Calculated properties

| crystal | space group | system | theory | remark | result |
|---|---|---|---|---|---|
| L12 TaRh₃ | - | +2.25% shear deformation between [110] and [001] | r2SCAN | - | ⟨dNN⟩ 2.710 Å; minimum first-shell coordination distance d_min of Ta 2.710 Å; d_max from Ta to its first coordination shell 2.754 Å |
| Sr₂CaRuO₆ | I4/m | - | PBEsol | doubtful | ⟨dNN⟩ 2.070 Å |
| RuRhCdSn | F4̄3m | lattice parameters set to RuRhZnSn values | r2SCAN | - | ⟨dNN⟩ 2.683 Å; mean Cd-site bond distance (CN = 8) 2.683 Å |
| Cd₂Mn₃SSe₄ | R3m | lattice parameters set to Cd₂Zn₃SSe₄ values | r2SCAN | - | ⟨dNN⟩ 2.474 Å; mean Mn-site bond distance (CN = 4) 2.487 Å |
| Hf2TaSe3Te3 | P3m1 | -4.5% biaxial strain in the (0001) plane, other dimensions held | r2SCAN+D3(BJ) | - | ⟨dNN⟩ 2.701 Å; minimum first-shell coordination distance d_min of Se 2.590 Å; d_max from Se to its first coordination shell 2.632 Å |
| TiInSeS | R3m | lattice parameters set to ZrInSeS values | r2SCAN | - | ⟨dNN⟩ 2.739 Å; mean Ti-site bond distance (CN = 6) 2.552 Å |
| Al₃B₂As₅ | R3m | +2.4% biaxial (101̄0) strain at constant perpendicular cell length | HSE06 | - | ⟨dNN⟩ 2.266 Å; minimum first-shell coordination distance d_min of B 2.094 Å; d_max from B to its first coordination shell 2.311 Å |
| In₂Ga₂PAs₃ | R3m | +3% biaxial (101̄0) strain at constant perpendicular cell length | r2SCAN | - | ⟨dNN⟩ 2.534 Å; minimum first-shell coordination distance d_min of In 2.615 Å; d_max from In to its first coordination shell 2.712 Å |